Compound; Space group; Case; Method; Result
O4 Sb1 Sc1; Cmmm; -; DFT (r2SCAN); hole effective mass (harmonic mean over directions) 1.688 m_e
Ni2 Sb1 Sn1; P-6m2; -1.2% biaxial strain in the (0001) plane; DFT (r2SCAN); average volume per atom 16.8 Å³ per atom